Computed values

r2SCAN predicts that the (100) surface of tetragonal MnCuAs (P4/nmm) (ending in MnCuAs over MnCuAs) has a work function of 4.18 eV.
r2SCAN gives the Ti2Ga3 (110) surface (P4/m) (top layer Ga, then TiGa) a work function of 4.39 eV.
r2SCAN+rVV10 predicts that Ba(O2)F3 (P-1) has a layer thickness between outermost nuclei of 6.62 Å, a layer spacing in the crystal of 7.63 Å and a shortest contact between layers of 2.86 Å.
r2SCAN predicts that the neutral In vacancy in wolframite InTaO4 (In-rich conditions) has a unrelaxed formation energy of 11.49 eV and a change of net moment of 1 μB.
HSE06 predicts that the (11-20) surface of SrBiO3 (R3) (ending in O over 2 O, from the bulk band edges) has an ionization potential of 5.74 eV.
r2SCAN predicts that the Na2TiF6 (10-10) surface (P321) (top layer F, then F) has a filled surface states above valence top of 0.50 eV and a tensile surface stress averaged over directions of -0.3 N/m.
r2SCAN with HSE06 band edges gives B on Al's site in Cu2AlBSe4 (I-4) a transition level above valence band (0/-2) of 2.38 eV and a transition level below conduction band (0/-2) of 0.25 eV.
r2SCAN predicts that dilute vanadium-site Mg in V3S (P42/nbc) has a heat of solution at saturation of 2.19 eV and a change of volume of 4.1 Å³ per solute atom.